{"compound": "AlCuNiZr", "space_group": "F-43m", "method": "r2SCAN+rVV10", "volume [Å³/atom]": 14}
{"compound": "VCsI3(10-10)", "space_group": "P6_3/mmc", "system": "6.9 Å thick layer", "method": "mBEEF", "remark": "not the ground state; doubtful: it includes the strain energy of another functional's geometry", "surface energy [J/m2]": 0.1}
{"compound": "Mo3Ti4(100)", "space_group": "C2/m", "system": "9.5 Å thick layer", "method": "HSE06", "work function [eV]": 3.7}
{"compound": "CuAl5", "system": "(110) film, about 9 Å thick ({111} on the underlying cubic axes), with In for the outermost Al", "method": "LDA", "theoretical band gap [eV]": 0.0}
{"compound": "HfZr3P4", "space_group": "P3m1", "system": "neutral P vacancy (site 2 of 4), 32-atom cell", "method": "r2SCAN", "mean outward shift of the defect site's first shell of neighbours [Å]": 0.081, "largest shift of a host atom [Å]": 0.091}
{"compound": "NbK3O2S2(110)", "space_group": "Fmm2", "system": "17.2 Å thick layer", "method": "HISS", "remark": "doubtful: it includes the strain energy of another functional's geometry", "surface energy [J/m2]": 0.3}
{"compound": "Ti3Ca2O8(110)", "space_group": "C2/m", "system": "15.7 Å thick layer", "method": "HISS", "theoretical band gap [eV]": 5.2}
{"compound": "ordered In0.2Ga0.8As0.2Sb0.8(11-20)", "space_group": "R3m", "system": "6.5 Å thick layer", "method": "LDA", "ionization energy [eV]": 4.9}
{"compound": "Ni3Co3WNb", "space_group": "Amm2", "method": "HSE06", "theoretical band gap [eV]": 0.0}
{"compound": "Cs2RbAsF6", "space_group": "Fm-3m", "system": "(110) surface, 6.6 Å film", "method": "HISS+SOC", "electron affinity [eV]": 0.9}
{"compound": "ordered In0.8Ga0.2P0.8Sb0.2(100)", "space_group": "Imm2", "system": "6.3 Å thick layer", "method": "HSE12s+SOC", "theoretical smallest direct gap [eV]": 0.823}
{"compound": "Fe2AgS3", "space_group": "P21/c", "system": "(010) surface, 9.2 Å film", "method": "PBEsol", "remark": "doubtful", "surface energy [J/m2]": 0.4}
{"compound": "Hf3TiS5Se3", "space_group": "Cm", "system": "sheet, 2 layers", "method": "mBEEF", "ionization energy [eV]": 6.4}
{"compound": "Ca4PbTe5", "space_group": "I4/mmm", "method": "PET-MAD-S 1.6 (machine-learned potential)", "remark": "without LO-TO splitting", "top optical phonon [cm-1]": 190}
{"compound": "MnNi6Sb", "space_group": "P-6m2", "system": "Pt substituting for Ni (site 2 of 2), 1 in 18", "method": "PBEsol", "remark": "not the ground state", "density of states within about 0.4 eV of the Fermi level [states/eV per atom]": 1.098, "spin polarisation near the Fermi level [%]": 5.97, "net spin moment of the cell [μB]": 13.86, "largest spin moment on one atom [μB]": 3.404}
{"compound": "Hg2SiS4", "space_group": "I-4", "method": "HSE06", "theoretical widest gap near the Fermi level [eV]": 2.188, "theoretical gap between filled and empty levels [eV]": 2.188}
{"compound": "Ga4NP3(11-20)", "space_group": "P3m1", "system": "9.2 Å thick layer", "method": "HSE06", "electron affinity [eV]": 3.8}
{"compound": "Cu2Au8Mn(001)", "space_group": "C2/m", "system": "12.1 Å thick layer", "method": "AM05", "net moment [μB/atom]": 0.4}
{"compound": "AlIn6PSb6", "space_group": "P1", "system": "Pb_{In} (site 3 of 3), 1 out of 12", "method": "optB88-vdW", "remark": "doubtful", "net spin moment of the cell [μB]": 0.493, "largest spin moment on one atom [μB]": 0.033}
{"compound": "Cu2Ni5Ti", "space_group": "I4/mmm", "method": "r2SCAN", "density of states within about 0.2 eV of the Fermi level [states/eV per atom]": 0.686}
{"compound": "Zn5Rh5Sr2", "space_group": "Pmmm", "system": "neutral Ar_{i}, 24-site supercell", "method": "SOGGA", "density of states within about 0.4 eV of the Fermi level [states/eV per atom]": 0.649}
{"compound": "NiLaCa2Ba", "space_group": "P4/mmm", "system": "neutral La_{Ba}, 30-site supercell", "method": "LDA", "density of states within about 0.4 eV of the Fermi level [states/eV per atom]": 1.074}
{"compound": "In2Ni6C(111)", "space_group": "Fm-3m", "system": "8.6 Å thick layer", "method": "LDA", "remark": "doubtful: it includes the strain energy of another functional's geometry", "surface energy [J/m2]": 1.8}
{"compound": "CoTi4Zr(101)", "space_group": "P4/mmm", "system": "11.4 Å thick layer", "method": "PBEsol", "work function [eV]": 3.5}
{"compound": "CdIn2SnAs3P", "space_group": "Cm", "method": "PET-OMat-S (machine-learned potential)", "volume [Å³/atom]": 29}
{"compound": "Pb6Se5Te", "space_group": "P-3m1", "method": "rSCAN", "remark": "doubtful: it includes the strain energy of another functional's geometry", "energy of formation [eV/atom]": -0.7}
{"compound": "In2Sb4Te9", "space_group": "Cm", "system": "2D sheet, 1-layer slab", "method": "r2SCAN+D3(BJ)", "theoretical band gap [eV]": 0.7}
{"compound": "indium bismuthide", "space_group": "P-6m2", "system": "Ge_{In}, 1 out of 18", "method": "r2SCAN+SOC", "remark": "doubtful: the cells may differ in a second way, such as a distortion that only some of them made, so their differences needn't come from the stated change", "density of states within about 0.4 eV of the Fermi level [states/eV per atom]": 0.497}
{"compound": "ScSrSb", "space_group": "P4/nmm", "method": "PET-OMat-S (machine-learned potential)", "elastic constant C44 [GPa]": 23.01, "Poisson's ratio (Hill average)": 0.252, "longitudinal speed of sound in a polycrystal [km/s]": 3.825, "transverse speed of sound in a polycrystal [km/s]": 2.204, "elastic Debye temperature [K]": 233.0}
{"compound": "Y2Zn2Al", "system": "(100) film, about 10 Å thick (on the ordered crystal's own axes)", "method": "PBEsol", "work function [eV]": 3.1}
{"compound": "Ni2TiSc", "space_group": "P4/mmm", "method": "HSE06", "density of states within about 0.2 eV of the Fermi level [states/eV per atom]": 0.607, "mean Fermi velocity [10⁵ m/s]": 4.707}
{"compound": "Ga4InBP6", "space_group": "P1", "system": "Cd_{Ga} (site 1 of 4), 1 out of 8", "method": "r2SCAN", "substitution energy [eV]": 1.3}